compound, symmetry, system, method, remark, E_vac − EF [eV], expt.
TiSnSSe3, Cm, "sheet, 3 layers", LDA, -, 5.94, -
CoAl (cobalt aluminide), R-3m, "(10-10) facet, d_slab = 5.4 Å", PBEsol, -, 4.29, -
W2MoSi6, C222, "(001) surface, 13.3 Å film", r2SCAN+rVV10, -, 4.27, -
IrCuGe2, Pnnm, "(010) facet, d_slab = 9.8 Å", PW91, -, 4.42, -
WSi2 (tungsten disilicide), -, "(001)-cut slab, approximately 8 Å thick", PBE, -, 4.54, -
CaB6 (calcium hexaboride), Pm-3m, "(110) facet, d_slab = 5.9 Å", PBEsol, doubtful, 5.09, CaB6 (Pm-3m): work function 2.86 eV (Richardson constant 2.6 A/cm2K2)
PtAu, R-3m, "(10-10) facet, d_slab = 4.1 Å", PBE, -, 5.54, -
TiNiSi2, Pmn21, "(100) facet, d_slab = 9.5 Å", PBEsol, -, 4.36, -
HfTiN2, P-6m2, "(11-20) surface, 4.6 Å film", PBEsol, -, 3.21, -
WMo2, P-3m1, "(10-10) facet, d_slab = 11.5 Å", r2SCAN, -, 4.05, -
MgLuYAl, F-43m, "(110) facet, d_slab = 5.1 Å", PBEsol, -, 3.74, -
Pb2Sn2SeS5, -, nanosheet, LDA, doubtful, 6.29, -